wurtzite AlN [P63mc], Ge on Al's site next to O on N's site, charge -1, spin 1/2, about C1 symmetry, nucleus: Al with 4 N at 1.85 to 1.90 Å, 3.14 Å from the atom with the most spin by DFT-HSE06 (remark: this charge is never the stable one; the isotropic part lacks core polarization) => isotropic component of the aluminum-27 hyperfine interaction 18.7 MHz, b(²⁷Al) = (A$_{∥}$ − A$_{iso}$)/2 0.85 MHz